## chalcopyrite MgSiAs2
HSE06 + SOC results
undoped carriers of each sign (900 K): 5.9e+14 per cm³

## TbBi (space group Fm-3m)
r2SCAN + SOC results
remark: The undoped crystal's own electrons and holes change the coefficient by 10 μV/K or more up to 10²¹ per cm³ at 300 K, up to 10²¹ at 600 K and up to 10²¹ at 900 K, and the second set's often at heavier doping and lower temperature too. Those values, of which some even have their sign reversed, hang on the overlap, and on giving electrons and holes the same relaxation time. r2SCAN can close a real gap. In the DFT code and without spin-orbit coupling, HSE06 gives these bands no gap
undoped carriers of each sign (300 K): 6.1e+20 per cm³
undoped carriers of each sign (600 K): 6.3e+20 per cm³
undoped carriers of each sign (900 K): 6.6e+20 per cm³

## BaPd(SO4)2 (space group C2/m)
r2SCAN + SOC results
remark: The undoped crystal's own electrons and holes change the coefficient by 10 μV/K or more up to 10¹⁸ per cm³ at 900 K, and the second set's often at heavier doping and lower temperature too. Those values hang on the gap, and on giving electrons and holes the same relaxation time. r2SCAN usually makes a gap too narrow. HSE06 gives these bands a gap of 3.32 eV; The holes are so heavy that they may hop rather than move in bands, which the calculation assumes
undoped carriers of each sign (900 K): 8.4e+16 per cm³

## CaYAgSe3 (space group No. 11)
HSE06 + SOC results
undoped carriers of each sign (900 K): 6e+15 per cm³

## Ag3PO4 (space group No. 218)
r2SCAN + SOC results
remark: The undoped crystal's own electrons and holes change the coefficient by 10 μV/K or more up to 10¹⁸ per cm³ at 600 K and up to 10²⁰ at 900 K, and the second set's often at heavier doping and lower temperature too. Those values, of which some even have their sign reversed, hang on the gap, and on giving electrons and holes the same relaxation time. r2SCAN usually makes a gap too narrow. HSE06 gives these bands a gap of 1.76 eV
undoped carriers of each sign (300 K): 4.4e+14 per cm³
undoped carriers of each sign (600 K): 3.8e+17 per cm³
undoped carriers of each sign (900 K): 4.8e+18 per cm³

## perovskite CaZrS3 (space group No. 62)
r2SCAN + SOC results
undoped carriers of each sign (900 K): 1e+16 per cm³

## CdZn4Se4S (space group No. 44)
r2SCAN + SOC results
undoped carriers of each sign (900 K): 7.9e+14 per cm³

## Hf2ZrSe6 (space group No. 12)
r2SCAN + SOC results
remark: The undoped crystal's own electrons and holes change the coefficient by 10 μV/K or more up to 10¹⁸ per cm³ at 600 K and up to 10¹⁹ at 900 K, and the second set's often at heavier doping and lower temperature too. Those values hang on the gap, and on giving electrons and holes the same relaxation time. r2SCAN usually makes a gap too narrow. HSE06 gives these bands a gap of 0.77 eV
undoped carriers of each sign (300 K): 2.1e+15 per cm³
undoped carriers of each sign (600 K): 6.8e+17 per cm³
undoped carriers of each sign (900 K): 6.7e+18 per cm³

## In3AsTe3 (space group No. 8)
HSE06 + SOC results
undoped carriers of each sign (300 K): 1.8e+15 per cm³
undoped carriers of each sign (600 K): 2.6e+17 per cm³
undoped carriers of each sign (900 K): 1.8e+18 per cm³

## In4As3P (space group No. 25)
HSE06 + SOC results
undoped carriers of each sign (600 K): 1.6e+16 per cm³
undoped carriers of each sign (900 K): 2.4e+17 per cm³

## ZrGeSe3S (space group No. 36)
HSE06 + SOC results
undoped carriers of each sign (600 K): 3.8e+14 per cm³
undoped carriers of each sign (900 K): 4.4e+16 per cm³

## NbS3-I (space group P-1)
r2SCAN + SOC results
remark: The undoped crystal's own electrons and holes change the coefficient by 10 μV/K or more up to 10¹⁹ per cm³ at 600 K and up to 10²⁰ at 900 K, and the second set's often at heavier doping and lower temperature too. Those values, of which some even have their sign reversed, hang on the gap, and on giving electrons and holes the same relaxation time. r2SCAN usually makes a gap too narrow. HSE06 gives these bands a gap of 1.09 eV
undoped carriers of each sign (300 K): 1.1e+16 per cm³
undoped carriers of each sign (600 K): 3e+18 per cm³
undoped carriers of each sign (900 K): 2.5e+19 per cm³

## PrCd3P3 (space group No. 194)
HSE06 results
undoped carriers of each sign (600 K): 6.2e+15 per cm³
undoped carriers of each sign (900 K): 2.9e+17 per cm³

## Ba2GeP2 (space group No. 14)
HSE06 + SOC results
undoped carriers of each sign (600 K): 1.3e+16 per cm³
undoped carriers of each sign (900 K): 5.7e+17 per cm³

## V3Zn2N (space group No. 213)
HSE06 + SOC results
undoped carriers of each sign (300 K): 3.9e+20 per cm³
undoped carriers of each sign (600 K): 6e+20 per cm³
undoped carriers of each sign (900 K): 8.7e+20 per cm³

## La2HfN2S2 (space group No. 139)
HSE06 + SOC results
undoped carriers of each sign (900 K): 2.3e+15 per cm³

## Al2GeS (space group No. 122)
HSE06 + SOC results
undoped carriers of each sign (900 K): 2.8e+15 per cm³

## Th2N2S (space group No. 164)
r2SCAN + SOC results
undoped carriers of each sign (900 K): 5e+15 per cm³

## half-Heusler HfIrSb
HSE06 + SOC results
undoped carriers of each sign (900 K): 3.8e+15 per cm³

## Nb2S9 (space group P-1)
r2SCAN + SOC results
remark: The undoped crystal's own electrons and holes change the coefficient by 10 μV/K or more up to 10¹⁸ per cm³ at 900 K, and the second set's often at heavier doping and lower temperature too. Those values hang on the gap, and on giving electrons and holes the same relaxation time. r2SCAN usually makes a gap too narrow. HSE06 gives these bands a gap of 2.04 eV
undoped carriers of each sign (600 K): 1.3e+15 per cm³
undoped carriers of each sign (900 K): 1.9e+17 per cm³

## Mg6Ge2Si (space group No. 71)
r2SCAN + SOC results
remark: The undoped crystal's own electrons and holes change the coefficient by 10 μV/K or more up to 10¹⁹ per cm³ at 600 K and up to 10²⁰ at 900 K, and the second set's often at heavier doping and lower temperature too. Those values, of which some even have their sign reversed, hang on the gap, and on giving electrons and holes the same relaxation time. r2SCAN usually makes a gap too narrow. HSE06 gives these bands a gap of 0.47 eV
undoped carriers of each sign (300 K): 8.4e+15 per cm³
undoped carriers of each sign (600 K): 1.3e+18 per cm³
undoped carriers of each sign (900 K): 9.1e+18 per cm³

## CuInZrSeS2 (space group No. 63)
HSE06 + SOC results
undoped carriers of each sign (600 K): 4.7e+15 per cm³
undoped carriers of each sign (900 K): 3e+17 per cm³

## In2GeS4 (space group No. 12)
HSE06 + SOC results
undoped carriers of each sign (600 K): 1.1e+15 per cm³
undoped carriers of each sign (900 K): 9.5e+16 per cm³

## Cu2Ga2TeSe3 (space group No. 5)
HSE06 + SOC results
undoped carriers of each sign (900 K): 1e+16 per cm³